## BiCs3Se3 (space group No. 198)
HSE06 results
computed direct band gap: 2.84 eV
computed SOC-corrected band gap: 2.56 eV

## SnBaS3 (space group No. 62)
HSE06 with spin-orbit coupling results
computed E_gap: 1.7 eV